DFT results

formula	case	method	remark	result
H-saturated Si(100)-2×1 (two H per dimer, one on each Si)	gain peak (mostly the antisymmetric C-H stretch of CH3 bonded to O; the higher in wavenumber of 2 such) in the infrared difference spectrum (after less before, reacting groups only, field normal to the surface, 20 cm-1 line width) of the step Si-H* + SiPh(OMe)3 → Si-SiPh(OMe)2* + MeOH, slab model with a cell area of 1.2 nm²	r²SCAN+rVV10	the product may have lower forms	ν̃_harm 3088 1/cm
α-cristobalite SiO2(101) with 4.9 single silanols per nm²	band of the O-H stretch of weakly hydrogen-bonded OH bonded to Si (one mode per cell) at the reacting site before the step O-SiMe3* + SiH(NMe2)3 → O-SiH(NMe2)2* + SiMe3(NMe2) (earlier: SiMe3(NMe2) binds at O-H and loses NMe2 as HNMe2), 1.6 nm² cell	PBEsol	such values missed their lab check in r2SCAN+rVV10	ν̃_harm 3491 1/cm
amorphous HfO2 slab bearing 6.7 OH per square nanometer of surface	band of the symmetric Hf-O stretch of OH bonded to two Hf (mixed with the Hf-O stretch of OH bonded to Hf; one mode per cell), slab model with a cell area of 1.2 nm²	r²SCAN+rVV10	such values missed their lab check in r2SCAN+rVV10; one small patch, and a learned potential made the glass; less sure, as it couples to atoms that were held	ν̃_harm 522 1/cm; harmonic frequency ω of the deuterated analog (D for H) 483 1/cm
(0001) surface of β-Si3N4 bearing 6.0 NH2 and 6.0 NH per square nanometer	band of the rock of SiH3 bonded to N (mixed with the bend of NH bonded to two Si; one mode per cell) at the reacting site after the step N-H* + SiH3(NiPr2) → N-SiH3* + HNiPr2, slab model with a cell area of 1.5 nm²	PBEsol	such values missed their lab check in r2SCAN+rVV10; the product may have lower forms	ν̃_harm 711 1/cm